Crystal  Space group  Case  Functional  Remark  Result  experimental value
CdZn3SeSTe2  No. 8  -  PET-OMAD-S (machine-learned potential)  -  E$_{form}$ -0.51 eV/atom  -
AlB2-type CaGa$_{2}$(11$\bar{2}$0)  P6/mmm, No. 191  film thickness 4.3 Å  GGA-PBE  -  ⟨d$_{NN}$⟩ 2.762 Å; vertical distance between the film's topmost and bottommost nuclei 2.218 Å; shortest interatomic distance 2.532 Å  -
ordered Hf$_{0.8}$Zr$_{0.2}$N(010)  Immm, No. 71  film thickness 9.1 Å  GGA-PBE  doubtful  electronic DOS in a window of about ±0.2 eV centered on the Fermi energy 0.473 states/eV per atom  -
Nb$_{6}$B$_{3}$C  Amm2, No. 38  -  GGA-PBEsol  -  cell volume per atom 12.2 Å³/atom  -
orthorhombic nickel monosilicide  Pnma, No. 62  -  RPBE  -  electronic DOS in a window of about ±0.2 eV centered on the Fermi energy 0.315 states/eV per atom  -
K$_{2}$NiO$_{2}$  I4/mmm, No. 139  point defect P$_\text{O}$, -1% (001) epitaxial strain, dopant fraction 1/10  GGA-PBEsol  -  energy of substitution 4.43 eV  -
indium gallium zinc oxide (InGaZnO$_{4}$)  Cm, No. 8  -  LDA  -  m$_{e}$* 0.20 m0  InGaZnO4 (amorphous): electron mass 0.34 m_e
silicon(IV) selenide (SiSe$_{2}$)  I$\bar{4}$2d, No. 122  (110) surface plane, film thickness 8.0 Å  r²SCAN  -  CBM depth below vacuum 4.31 eV  -